formula, space group, case, functional, remark, calculated band gap [eV], lab value
LiH₂I, "P2₁/m, monoclinic", "+1.5% (001) biaxial strain, out-of-plane dimension fixed", HSE06+D3(BJ), -, 5.8, -
MgHg₂Zn₃Te₆, "P3m1, trigonal", -3.6% equibiaxial strain in (101̄0), DFT-HSE06, -, 1.1, -
VNi₅As, "P4/mmm, tetragonal", -, vdW-DF2, -, 0.0, -
CdZn4S2Se3, R3m, +2.4% biaxial strain in the (0001) plane, DFT-r2SCAN, -, 1.7, -
CoAsS, P21/c, -, DFT-r2SCAN, doubtful: the gap is so narrow that the bands may be crossed or inverted, 0.1, "CoAsS (cobaltite, Pca21): band gap = 0.75 eV (298 K)"
ordered Mg₀.₃₇₅Zn₀.₆₂₅S₀.₇₅Se₀.₂₅, "P3m1, trigonal", constrained to the Cd₃Zn₅S₆Se₂ lattice, DFT-r2SCAN, -, 2.1, -
NiAgCu₆, "Pmm2, orthorhombic", +2% equibiaxial strain in (010), DFT (LDA), -, 0.0, -
SrMg₂Cd₂, "I4/mmm, tetragonal", -, MS-PBEl, -, 0.0, -